DFT results

Ba4 O9 Ta2 in P6_3/m, Mn_i by r2SCAN meta-GGA => binding energy of one added Mn atom -3.16 eV, volume that one added Mn atom takes up 9.1 Å³, change of the cell's net moment with one Mn atom added 3 μB
Mn2Fe(CN)6 in P-31m, interstitial Mn by r2SCAN meta-GGA => binding energy of one added Mn atom -1.95 eV, volume that one added Mn atom takes up 5.5 Å³, change of the cell's net moment with one Mn atom added 3 μB